Formula & Space group & Method & Fröhlich coupling α of the more strongly coupled carrier \\
\hline
BeNH & P4/nmm & PBEsol's bands and phonons, by Fröhlich's formula & 1.3 \\
ordered Cd0.5Zn0.5S & P-4m2, No. 115 & PBEsol's bands and phonons, by Fröhlich's formula & 0.9 \\
H6NaReZr & F-43m, No. 216 & PBEsol's bands and phonons, by Fröhlich's formula & 1.9 \\